First-principles data

According to r²SCAN+rVV10, BaPtTe (space group P63/mmc) has a u_rms of Ba along c at 298 K of 0.096 Å, a root-mean-square displacement of barium perpendicular to the c axis at 298 K of 0.105 Å, a u_rms of Pt along c at 298 K of 0.110 Å, a root-mean-square displacement of platinum perpendicular to the c axis at 298 K of 0.105 Å, a u_rms of Te along c at 298 K of 0.112 Å and a root-mean-square displacement of tellurium perpendicular to the c axis at 298 K of 0.086 Å.
At the DFT-r2SCAN level, Al2 Sn1 Te1 (space group I-42d) shows a refractive index for light polarized perpendicular to the c axis of 3.361 and an index of refraction for c-polarized light of 3.405.
At the r²SCAN+rVV10 level, B1 C1 Pr2 (space group C2/m) shows a square root of the a-axis mean-square displacement of C at 298 K of 0.109 Å, a root mean square displacement (RMSD) of C along the crystallographic b axis at 298 K of 0.097 Å and a u_rms of C along c at 298 K of 0.090 Å.
According to DFT-r2SCAN, Ba1 F10 Ti2 (space group C2/c) has a Frohlich constant for electrons of 13.8 and an averaged LO-phonon energy ELO of 49 meV.
According to HSE06+SOC, electrons in CaSn2F6 (space group P-1) has a Seebeck coefficient S at T = 300 K and doping concentration 1e+18 cm⁻³ of -548 uV/K, a Seebeck coefficient S at T = 300 K and doping concentration 1e+19 cm⁻³ of -351 uV/K, a Seebeck coefficient S at T = 300 K and doping concentration 1e+20 cm⁻³ of -163 uV/K and a Seebeck coefficient S at T = 300 K and doping concentration 1e+21 cm⁻³ of -65 uV/K.
According to r²SCAN+U, Co2 O6 Sb1 Zn1 (space group P1) has a single-axis rms displacement u_rms (Zn, 0 K) of 0.043 Å, a single-axis rms displacement u_rms (Co, 0 K) of 0.039 Å, a single-axis rms displacement u_rms (Sb, 0 K) of 0.030 Å and a single-axis rms displacement u_rms (O, 0 K) of 0.054 Å.
At the HSE06+SOC level, Cu2 Ga2 S1 Te3 (space group C2) shows an undoped electrical conductivity over relaxation time along the best-conducting direction at 900 K of 0.0012 ×10¹⁸ per Ω m s, a relaxation-time-normalized conductivity at 900 K (undoped, second-highest principal value) of 0.0011 ×10¹⁸ per Ω m s and an undoped σ/τ along the least conducting axis at 900 K of 0.00089 ×10¹⁸ per Ω m s.
At the r²SCAN+SOC level, holes in K3Nb(O2)4 (space group I-42m) (remark: The holes are so heavy that they may hop rather than move in bands, which the calculation assumes) shows a (S²σ/τ)_max at T = 300 K of 11 ×10¹⁰ W/(m K² s), a (S²σ/τ)_max at T = 600 K of 12 ×10¹⁰ W/(m K² s) and a (S²σ/τ)_max at T = 900 K of 11 ×10¹⁰ W/(m K² s).
At the HSE06+SOC level, holes in HgZnS2 (space group I-42d) shows a (S²σ/τ)_max at T = 300 K of 14 ×10¹⁰ W/(m K² s), a (S²σ/τ)_max at T = 600 K of 40 ×10¹⁰ W/(m K² s) and a (S²σ/τ)_max at T = 900 K of 70 ×10¹⁰ W/(m K² s).
At the DFT-r2SCAN level, dicalcium diborate (space group P21/c) shows a static dielectric constant of 8.
At the r²SCAN+rVV10 level, Cs2 Pa1 Rb1 Se4 (space group P2/m) shows a maximum phonon wavenumber of 242 cm-1, a highest longitudinal-optic mode frequency at the Brillouin zone centre of 242 cm-1, an arithmetic mean of the phonon frequencies of 98 cm-1, an equivalent Debye temperature for the first phonon frequency moment of 188 K, a width of the widest forbidden frequency range between phonon bands of 0 cm-1 and a ZPVE of 18.3 meV atom⁻¹.
At the DFT-r2SCAN level, zinc monoxide (space group P3m1) (remark: signs depend on the cell's orientation) shows a piezoelectric tensor component e15 of 0.50 C m⁻², a piezoelectric tensor component e22 of 0.43 C m⁻², a piezoelectric tensor component e31 of 0.55 C m⁻² and a piezoelectric tensor component e33 of -1.10 C m⁻².
At the DFT-HSE06 level, Ba1 N2 Sr1 Zn1 (space group I4mm) shows an electronic part of the relative permittivity (εel) of 5.46, an optical refractive index of 2.34, a double refraction of 0.415, a reflectivity below the band gap of 0.160 and an electronic dipole polarizability of 14.9 Å³ per formula unit.
According to r²SCAN+U, nickel(II) antimonate (space group P42/mnm) (at a temperature of 300 K) has a κL along a of 28 W m⁻¹ K⁻¹, a lattice contribution to the b-axis thermal conductivity of 28 W m⁻¹ K⁻¹ and a lattice part of the thermal conductivity along c of 34 W m⁻¹ K⁻¹.
According to r²SCAN+SOC, alpha-copper(I) gallium oxide (remark: The undoped crystal's own electrons and holes change the coefficient by 10 μV/K or more up to 10¹⁸ per cm³ at 900 K, and the second set's often at heavier doping and lower temperature too. Those values hang on the gap, and on giving electrons and holes the same relaxation time. r2SCAN usually makes a gap too narrow. HSE06 gives these bands a gap of 2.43 eV) has a thermoelectric power of the undoped crystal parallel to the a axis at 900 K of -234 uV/K and a thermopower S (undoped, c direction, 900 K) of -641 uV/K.
At the DFT-r2SCAN level, sodalite-type Li4Be3(PO4)3Cl (at a temperature of 600 K) shows an upper cut-off frequency enclosing 50% of the integrated spectral thermal conductivity κ(ω) of 65 cm-1 and an upper cut-off frequency enclosing 90% of the integrated spectral thermal conductivity κ(ω) of 171 cm-1.